Calculated properties

transition state 3 in the aqueous-phase Si–O scission of the SiO<sub>2</sub> model cluster Si(OH)<sub>3</sub>-OSiH<sub>3</sub> by H<sub>3</sub>PO<sub>4</sub>, 3 further explicit waters, etchant at 1 mol/L, associative path; at this point: Si-O breaks
functional: ωB97M-V/SMD//B3LYP-D4
WBI(Si–O_leaving): 0.18
net atomic charge of the silicon centre from intrinsic atomic orbitals: 1.91 e
IAO charge q(O) of the leaving atom: -0.88 e

wurtzite-type AlN with calcium substituted on 12.5% and titanium on 12.5% of the cation sites, 0 GPa, Al<sub>36</sub>Ca<sub>6</sub>Ti<sub>6</sub>N<sub>48</sub> quasirandom supercell, single configuration
functional: HSE06
remark: this method missed its lab check
theoretical band gap (counting any defect levels): 2.45 eV